DFT results

We ran hybrid DFT (HSE06) on Ni8PtSi3 (P1) (close pair) and found that its average DOS within approximately ±0.4 eV of the Fermi level is 0.371 states/eV per atom.